* Ga6N2P3Sb in Pm: DFT-r2SCAN 589 nm reflectivity 28.97 %, index of refraction at 589 nm 3.227, Im(ñ) at 589 nm 0.552, index of refraction at 193 nm 1.869, Im(ñ) at 193 nm 2.514
* rhombohedral Bi₂CaFeO₆ in R3, no. 146: DFT-PBEsol 589 nm reflectivity 24.38 %, index of refraction at 589 nm 2.816, Im(ñ) at 589 nm 0.578, index of refraction at 193 nm 1.702, Im(ñ) at 193 nm 1.936
* tetragonal Hf₂InV in P4/mmm, no. 123, (001) biaxial strain, ε = +0.5%: DFT-PBEsol 589 nm reflectivity 50.02 %, index of refraction at 589 nm 4.168, Im(ñ) at 589 nm 2.578, index of refraction at 193 nm 1.162, Im(ñ) at 193 nm 1.951
* Mg4GaSn5 in P4/mmm, +1% uniaxial strain along [110]: DFT-PBEsol 589 nm reflectivity 76.73 %, index of refraction at 589 nm 2.486, Im(ñ) at 589 nm 5.530, index of refraction at 193 nm 0.216, Im(ñ) at 193 nm 1.969